Calculations on the etch step (*O)3Si(OH) + HCl(g) → (*O)3SiCl + H2O(g) (HCl replacing OH) on a-SiO₂ with a free-OH surface coverage of 1.4 groups/nm² (Si center with Si-O distances of 1.62, 1.64, 1.64 and 1.66 Å before reaction, 1.62 Å bond cleaved, 1.45 nm² simulation cell) with r2SCAN+rVV10 (remark: this method missed its lab check on barriers; one patch of a glass that a learned potential made; one site of one small amorphous model; other bonds change too; the surface is metastable, as it has a lower form) yield an E(TS) − E(adsorbed reactants) of 1.15 eV, a transition state energy ETS referenced to the free reactants of 0.76 eV and a reverse activation barrier with respect to the adsorbed final state of 0.99 eV.
Calculations on the reaction BH3(g) → BH2* + H* (dissociative adsorption; BH2 goes to the Si rest atom and H to the Si adatom) at an adatom and the nearest rest atom (bare Si and bare Si) on clean Si(111)-(2×2) with adatoms (1.54 nm² slab cell) with rev-vdW-DF2//r2SCAN+rVV10 (remark: r2SCAN+rVV10 missed its lab check on barriers) yield a surface reaction barrier from the adsorbed reactant, E_act of 0.66 eV, a relative energy of the transition state (zero = separated reactants) of -0.86 eV and a reverse barrier of 0.64 eV.